DFT results

GdHO (F-43m) was studied in r2SCAN meta-GGA, where its total magnetic moment per atom equals 0.0 μB per atom.

Within r2SCAN meta-GGA, monoclinic YAsOSe2 (P2/c) is found to have a total magnetic moment per atom of 0.0 μB per atom.